First-principles data

formula; system; functional; remark; result
amorphous In-Zn-O with In:Zn = 5:1; "In atom (bonded to 5 O; 2.03 Å from the defect) at an O vacancy (charge 0; the missing O was bonded to 4 In; nearest metals In at 2.0 Å, In at 2.1 Å, In at 2.3 Å, In at 2.4 Å and In at 3.5 Å)"; HSE06 on r2SCAN geometries; "such values missed their lab check, which had only other elements; a learned potential made the glass; it may ionize in a larger cell"; quadrupole coupling C_Q of ¹¹⁵In 245 MHz
(111) surface of silicon with every outermost atom terminated by a single hydrogen atom; etch step (*Si)GeHCl2 + HF(g) + H2O(g) → *SiH + GeHCl2F(g) + H2O(g) (HF breaking the last Ge-Si back bond, with H2O as the proton's relay), in-plane cell area of 1.15 nm²; HSE06-D3(BJ)//r2SCAN+rVV10 with a CCSD(T) cluster correction; r2SCAN+rVV10 missed its lab check on barriers; "activation barrier (from the adsorbed state) 2.49 eV; transition-state energy (relative to the separated reactants) 1.79 eV; reverse barrier (from the adsorbed products) 2.11 eV"
the gas-phase reaction CH3CHCHN(CH3)CH3 → CH3CHCHNCH3 + CH3; -; a collision-limit estimate on r2SCAN-D4//PBE0-D3(BJ) with Lindemann falloff; not checked against measurements; log10 of an upper bound on the rate constant in s⁻¹ (300 °C, in 100 Pa of N2) -2.7
methylated amorphous SiO2 with 2.8 Si-CH3/nm² and 1.4 OH/nm² (model of SiOCH); acetone adsorbed, supercell area of 1.45 nm²; optB88-vdW//r2SCAN+rVV10; "not checked against measurements; one patch of a glass that a learned potential made; the slab may have a lower form"; molecular adsorption energy (negative if bound) -0.98 eV
methylcyclopentadienyl (MeCp) adlayer on the (111) face of rhodium; A = 1.01 nm²; optB88-vdW//rev-vdW-DF2; not checked against measurements; "mean formation energy per adsorbate (1.0 per nm², against CH4(g) and H2(g)) 4.12 eV; mean formation energy per adsorbate (2.0 per nm², against CH4(g) and H2(g)) 4.23 eV; mean formation energy per adsorbate (3.0 per nm², against CH4(g) and H2(g)) 4.56 eV"
clean NiSi(010) (Pnma setting, b the shortest axis); "P atom (in Cl2P; bonded to 2 Cl, and to 2 Si of the surface) of reacted PCl3 (split into Cl2P (on Ni and Si) and Cl (on Si)), surface coverage 0.89 nm⁻²"; PBEsol ΔSCF on r2SCAN+rVV10 geometries; "its lab check passed, but had no case like this; the thin slab distorts; the surface is metastable, as it has a lower form; other products may be lower"; core-level P 2p3/2 binding energy (from the Fermi level, calibrated to one measured line) 131.16 eV
*CH3C(CH)NC(CH3)(O)NC(CH2)CH2 → *CH3C(CH)NC(CH3)NC(CH2)CH2 + *O over Cu(111); -; rev-vdW-DF2; -; "C-O distance in the transition state (breaking bond) 1.77 Å; magnitude of the transition state's imaginary frequency (rigid slab) 431 cm-1; net Bader charge on the adsorbate in the transition state -1.80 e; zero-point correction to the forward barrier -0.02 eV"
amorphous Si3N4 surface with 4.3 F atoms and 4.3 NH groups per nm²; reaction F* + aniline → NHPh* + HF, supercell area of 1.16 nm²; optB88-vdW//r2SCAN+rVV10; "r2SCAN+rVV10 missed its lab check on barriers; its edge-sharing tetrahedra may be unusually reactive; one patch of a glass that a learned potential made; the slab has a lower form"; "activation barrier (from the adsorbed state) 1.48 eV; transition-state energy (relative to the separated reactants) 0.50 eV"
the gas-phase dissociative ionization e⁻ + BiOF → BiF + O⁺ + 2 e⁻; -; PBE0-D3(BJ)//ωB97X-D3(BJ); not checked against measurements; thermochemical threshold energy at 0 K 17.26 eV
Cr + La system (two neutral atoms in free space); lowest-energy state found, with respect to the isolated atoms; scalar-relativistic Hartree-Fock; not checked against measurements; "interaction energy (1.3 Å apart) 45.55 eV; interaction energy (1.4 Å apart) 30.85 eV; interaction energy (1.5 Å apart) 21.39 eV; interaction energy (1.6 Å apart) 15.13 eV; interaction energy (1.8 Å apart) 7.687 eV; interaction energy (2 Å apart) 4.097 eV"
gas-phase dissociative ionization e⁻ + MgCl(OSiMe3) → MgCl + OSiMe3⁺ (rearranged) + 2 e⁻; -; PBE0-D3(BJ)//ωB97X-D3(BJ); not checked against measurements; thermochemical threshold energy at 0 K 10.70 eV
cyclo[CH2CHCHCHCHCHCHCH]* to cyclo[CCHCH2CHCHCHCHCH]* + H* over Al-terminated θ-CuAl2(001); -; harmonic transition-state theory on r2SCAN+rVV10//rev-vdW-DF2; "the same calculation in rev-vdW-DF2 missed its lab check on barriers; the surface itself rearranges"; "log10 of the forward rate constant in s⁻¹ (200 °C) -2.4; log10 of the forward rate constant in s⁻¹ (300 °C) 0.3; log10 of the forward rate constant in s⁻¹ (400 °C) 2.2; log10 of the backward rate constant in s⁻¹ (300 °C, per site at unit coverages) 3.6"